Q: What does r²SCAN+rVV10 give for Sn3SbTe2 [I4mm]?
A: The position of the reflectivity dip is 530 nm and the reflectivity at the dip is 69 %.

Q: What does r²SCAN give for intermetallic Ag6AuBi [P-6m2]?
A: The position of the reflectivity dip is 540 nm and the reflectivity at the dip is 65 %.

Q: What does r²SCAN give for intermetallic Mn2PtZn [F-43m]?
A: The position of the reflectivity dip is 450 nm and the reflectivity at the dip is 40 %.

Task: estimate the r²SCAN result for ordered SrZn2Sn1.5Ge0.5 [P-4m2].
Answer: position of the reflectivity dip 740 nm and reflectivity at the dip 45 %

Task: estimate the r²SCAN+rVV10 result for La5SbSe4 [I4/mmm].
Answer: position of the reflectivity dip 410 nm and reflectivity at the dip 18 %

Task: estimate the r²SCAN result for Sc4Pt2Cu [R-3m].
Answer: position of the reflectivity dip 410 nm and reflectivity at the dip 29 %

Q: What does r²SCAN give for anti-ThCr2Si2-type BiDy2O2?
A: The position of the reflectivity dip is 500 nm and the reflectivity at the dip is 9 %.

Task: estimate the r²SCAN result for intermetallic YbMgSn [P-62m].
Answer: position of the reflectivity dip 390 nm and reflectivity at the dip 55 %